DFT results

| compound | space group | system | functional | theoretical electronic band gap [eV] |
|---|---|---|---|---|
| CuAlGaS3Br | Cm | applied [001]–[010] shear of +1.5% | HSE06 | 2.48 |